At the RPBE on rescaled r2SCAN geometries level, interstitial O in TaC (Fm-3m) (under 1 bar each of H2O and H2, if no compound forms) (remark: not checked against measurements) shows a log10 of the solubility in O atoms per host atom (100 °C) of -65.5, a log10 of the solubility in O atoms per host atom (400 °C) of -37.2 and a log10 of the solubility in O atoms per host atom (800 °C) of -23.9. At the r2SCAN level, interstitial O in Ru2Al3 (I4/mmm) (under 1 bar of O2, if no compound forms) (remark: not checked against measurements; beyond the dilute limit, so only a formal value) shows a log10 of the solubility in O atoms per host atom (100 °C) of 11.0, a log10 of the solubility in O atoms per host atom (400 °C) of 4.1 and a log10 of the solubility in O atoms per host atom (800 °C) of 0.9. According to r2SCAN+rVV10 on rescaled r2SCAN geometries, interstitial O in CuAl2 (I4/mcm) (under 1 bar of O2, if no compound forms) (remark: not checked against measurements; beyond the dilute limit, so only a formal value) has a log10 of the solubility in O atoms per host atom (100 °C) of 50.3, a log10 of the solubility in O atoms per host atom (400 °C) of 25.6 and a log10 of the solubility in O atoms per host atom (800 °C) of 14.2. According to RPBE on rescaled r2SCAN geometries, an O interstitial defect (O$_{\mathrm{i}}$) in hexagonal tantalum nitride (TaN) (P-62m, #189) (p(O$_{2}$) = 1 bar, compound formation neglected) (remark: not checked against measurements; beyond the dilute limit, so only a formal value) has a log10 of the solubility in O atoms per host atom (100 °C) of 16.3, a log10 of the solubility in O atoms per host atom (400 °C) of 6.6 and a log10 of the solubility in O atoms per host atom (800 °C) of 2.2.